CsCl-type rubidium iodide
functional: LDA
calculated minimum direct energy gap: 3.726 eV
experiment: RbI (rocksalt, Fm-3m): band gap 6.1 eV

Cd3Sc2SiO8 (Cm)
functional: PBE
calculated minimum direct energy gap: 1.001 eV

SnGe2Si3N8 (Pm), -1.2% biaxial strain in the (010) plane
functional: r²SCAN
calculated minimum direct energy gap: 3.182 eV

BiInSe3, sheet, +3.6% uniaxial strain in its plane, at right angles to a shortest lattice vector, other dimensions held
functional: PBE
calculated minimum direct energy gap: 0.790 eV